Q: What does r2SCAN+rVV10 give for the reaction O-SiMe3* + Al2Me6 → O-Al2Me5* + SiMe4 (inhibitor's displacement; following O-H* + SiMe3(NMe2) → O-SiMe3* + HNMe2; the grafted Si is bonded to one O of the surface) on α-cristobalite SiO2(101) with 4.9 single silanols per nm² (1.63 nm² cell) (remark: not checked against measurements)?
A: The adsorption energy before reaction (negative if bound) is -0.80 eV, the reaction energy after desorption of the gaseous product, relative to the separated reactants is -0.44 eV, the reaction energy for the lowest-energy site found, between separated reactants and separated products is -0.74 eV, the energy of reaction from isolated reactants to adsorbed products, before any product desorbs is -0.93 eV and the desorption energy of the gaseous product is 0.50 eV.